CoPt2Cu5 (space group I4/mmm) | MACE-MPA-0 (machine-learned potential) | formation energy per atom 0.01 eV per atom
InAl4NSb4 (space group I-4), at 1 GPa | HSE | cell volume per atom 24.2 Å³ per atom
SnCd3SeTe3 (space group R3m) | HSE | theoretical band gap 0.98 eV
Cs4RbAuO2Se (space group P4/mmm) | HSE | theoretical band gap 2.30 eV
C4H4S2 (space group P2_1) | rVV10 | cell volume per atom 13.8 Å³ per atom
MgScBi (space group P4/nmm) | LDA | theoretical band gap 0.00 eV
RuGe2 (space group P4/mmm), on the lattice of RuSi2 | r²SCAN | average nearest-neighbor distance ⟨dNN⟩ 2.368 Å | mean distance d_avg of the 5 nearest atoms from the Ge site 2.460 Å
CrNi5 (space group Cmmm) | GGA-PBEsol | cell volume per atom 10.5 Å³ per atom
ordered ScRu2Ga0.5In0.5 (space group P4/mmm) | r²SCAN | DOS near EF (about ±0.2 eV) 1.089 states/eV per atom
InGaAl2BAs5 (space group Cm) | mBJ | electron band mass 0.40 m0
KHgN3O6 (space group R3) | BEEF-vdW | formation energy per atom -0.51 eV per atom
Ag2NiCuAl6 (space group Amm2) | PET-OMat-S (machine-learned potential) | cell volume per atom 15.4 Å³ per atom